amorphous In-Zn oxide (In:Zn = 1:3), O atom (bonded to 1 In and 3 Zn; 2.62 Å from the defect) at an O vacancy (charge +2; the missing O was bonded to 2 In and 2 Zn; nearest metals In at 2.1 Å, Zn at 2.6 Å, Zn at 2.6 Å, In at 2.7 Å and Zn at 3.2 Å); LAK on r2SCAN geometries (remark: such values missed their lab check; a learned potential made the glass; includes a lasting rearrangement of the glass); ¹⁷O quadrupole coupling constant (C_Q): 2.53 MHz
amorphous multicomponent oxide with In, Ga and Zn cations in a mole ratio of 1:2:1, O atom (bonded to 2 In and 1 Ga; 3.38 Å from the defect) at an O vacancy (charge +2; the missing O was bonded to 1 In and 2 Ga; nearest metals In at 1.8 Å, Ga at 1.9 Å, Ga at 2.2 Å, Ga at 3.5 Å and Zn at 3.7 Å); HSE06 on r2SCAN geometries (remark: such values missed their lab check; a learned potential made the glass; includes a lasting rearrangement of the glass); ¹⁷O quadrupole coupling constant (C_Q): 4.45 MHz
reduced-density amorphous InGaZnO4 (ρ = 5.24 g cm⁻³), O atom (bonded to 1 In, 1 Ga and 1 Zn; 3.97 Å from the defect) at interstitial H (charge -1; as a hydroxyl; nearest metals Ga at 2.3 Å, Zn at 2.6 Å, Ga at 2.7 Å, Ga at 3.0 Å and In at 3.6 Å); HSE06 on r2SCAN geometries (remark: such values missed their lab check; a learned potential made the glass; metals trap two of the electrons, and in HSE06 such forms are almost never as stable as charge +1); ¹⁷O quadrupole coupling constant (C_Q): 5.43 MHz
amorphous In2O3, O atom (bonded to 4 In; 2.67 Å from the defect) at an O vacancy holding two H (charge +2; as one H on metal and a hydroxyl; the missing O was bonded to 4 In; nearest metals In at 1.9 Å, In at 2.2 Å, In at 2.3 Å, In at 2.5 Å and In at 3.7 Å); r²SCAN (remark: such values missed their lab check; a learned potential made the glass); ¹⁷O quadrupole coupling constant (C_Q): 3.15 MHz; η_Q: 0.42
a-InGaO (In:Ga = 1:5), O atom (bonded to 1 In and 2 Ga; 2.97 Å from the defect) at interstitial H (charge +1; as a hydroxyl; nearest metals Ga at 2.4 Å, Ga at 2.5 Å, In at 2.7 Å, Ga at 2.8 Å and Ga at 3.0 Å); r²SCAN (remark: such values missed their lab check; a learned potential made the glass); ¹⁷O quadrupole coupling constant (C_Q): 5.55 MHz; η_Q: 0.16
amorphous In-Ga-Zn oxide (In:Ga:Zn = 2:1:1), O atom (bonded to 3 Ga; 2.74 Å from the defect) at an O vacancy holding two H (charge 0; as two H on metals; the missing O was bonded to 2 Ga and 1 Zn; nearest metals Ga at 1.9 Å, Zn at 1.9 Å, Ga at 2.2 Å, Ga at 2.8 Å and In at 3.6 Å); HSE06 on r2SCAN geometries (remark: such values missed their lab check; a learned potential made the glass; includes a lasting rearrangement of the glass); ¹⁷O quadrupole coupling constant (C_Q): 5.36 MHz
amorphous form of Ga2O3, O atom (bonded to 3 Ga; 2.41 Å from the defect) at interstitial H (charge -1; as H on metal; nearest metals Ga at 1.6 Å, Ga at 2.0 Å, Ga at 2.7 Å, Ga at 2.8 Å and Ga at 3.2 Å); r²SCAN (remark: such values missed their lab check; a learned potential made the glass; usually not the lowest form at this charge); ¹⁷O quadrupole coupling constant (C_Q): 5.60 MHz; η_Q: 0.23
amorphous multicomponent oxide with In, Ga and Zn cations in a mole ratio of 1:3:6, O atom (bonded to 4 Zn; 3.30 Å from the defect) at an O vacancy (charge +2; the missing O was bonded to 1 Ga and 3 Zn; nearest metals Ga at 2.1 Å, Zn at 2.4 Å, Zn at 2.4 Å, Zn at 2.6 Å and Zn at 2.9 Å); r²SCAN (remark: such values missed their lab check; a learned potential made the glass; includes a lasting rearrangement of the glass); ¹⁷O quadrupole coupling constant (C_Q): 1.15 MHz; η_Q: 0.69
amorphous In-Ga-Zn oxide (In:Ga:Zn = 1:1:2), O atom (bonded to 1 In, 1 Ga and 1 Zn; 3.69 Å from the defect) at an O vacancy holding two H (charge +2; as one H on metal and a hydroxyl; the missing O was bonded to 2 In and 2 Zn; nearest metals Zn at 1.8 Å, In at 2.1 Å, In at 2.4 Å, Zn at 3.0 Å and Ga at 3.4 Å); HSE06 on r2SCAN geometries (remark: such values missed their lab check; a learned potential made the glass); ¹⁷O quadrupole coupling constant (C_Q): 4.55 MHz
amorphous multicomponent oxide with In, Ga and Zn cations in a mole ratio of 4:2:3, O atom (bonded to 1 In, 1 Ga and 1 Zn at 1.80 to 2.12 Å), pristine, quenched model 6; LAK on r2SCAN geometries (remark: such values missed their lab check; a learned potential made the glass); ¹⁷O quadrupole coupling constant (C_Q): 3.59 MHz
amorphous In-Zn oxide (In:Zn = 1:1), O atom (bonded to 2 In and 2 Zn; 2.94 Å from the defect) at interstitial H (charge -1; as a hydroxyl; nearest metals Zn at 2.7 Å, In at 2.7 Å, In at 2.8 Å, Zn at 2.8 Å and In at 3.0 Å); r²SCAN (remark: such values missed their lab check; a learned potential made the glass; it may ionize in a larger cell; metals trap two of the electrons, and in HSE06 such forms are almost never as stable as charge +1; includes a lasting rearrangement of the glass); ¹⁷O quadrupole coupling constant (C_Q): -3.11 MHz; η_Q: 0.73
amorphous Ga-Zn oxide (Ga:Zn = 1:1), O atom (bonded to 2 Ga and 1 Zn; 3.84 Å from the defect) at interstitial H (charge +1; as a hydroxyl; nearest metals Ga at 2.4 Å, Ga at 2.5 Å, Ga at 2.5 Å, Zn at 2.6 Å and Zn at 2.7 Å); LAK on r2SCAN geometries (remark: such values missed their lab check; a learned potential made the glass); ¹⁷O quadrupole coupling constant (C_Q): -3.23 MHz
amorphous multicomponent oxide with In, Ga and Zn cations in a mole ratio of 3:1:1, O atom (bonded to 3 In and 1 Ga; 2.88 Å from the defect) at interstitial H (charge -1; as H on metal; nearest metals In at 1.8 Å, Ga at 1.8 Å, In at 3.1 Å, Ga at 3.1 Å and In at 3.4 Å); r²SCAN (remark: such values missed their lab check; a learned potential made the glass; usually not the lowest form at this charge); ¹⁷O quadrupole coupling constant (C_Q): -2.10 MHz; η_Q: 0.84
amorphous multicomponent oxide with In, Ga and Zn cations in a mole ratio of 4:1:1, O atom (bonded to 4 In at 2.10 to 2.31 Å), pristine, quenched model 1; LAK on r2SCAN geometries (remark: such values missed their lab check; a learned potential made the glass); ¹⁷O quadrupole coupling constant (C_Q): -1.98 MHz
amorphous In-Ga oxide (In:Ga = 3:1), O atom (bonded to 3 In; to 4 In without the defect; 3.06 Å from the defect) at an O vacancy holding one H (charge -1; as H on metal; the missing O was bonded to 2 In and 1 Ga; nearest metals In at 2.0 Å, In at 2.0 Å, In at 3.4 Å, In at 3.4 Å and In at 3.5 Å); r²SCAN (remark: such values missed their lab check; a learned potential made the glass; metals trap two of the electrons, and in HSE06 such forms are almost never as stable as charge +1); ¹⁷O quadrupole coupling constant (C_Q): 4.46 MHz; η_Q: 0.25
amorphous multicomponent oxide with In, Ga and Zn cations in a mole ratio of 1:1:4, O atom (bonded to 4 Zn; 3.21 Å from the defect) at an O vacancy holding two H (charge 0; as two H on metals; the missing O was bonded to 1 Ga and 2 Zn; nearest metals Zn at 1.8 Å, Zn at 1.9 Å, Ga at 2.4 Å, Zn at 3.3 Å and Ga at 3.3 Å); r²SCAN (remark: such values missed their lab check; a learned potential made the glass); ¹⁷O quadrupole coupling constant (C_Q): 3.80 MHz; η_Q: 0.52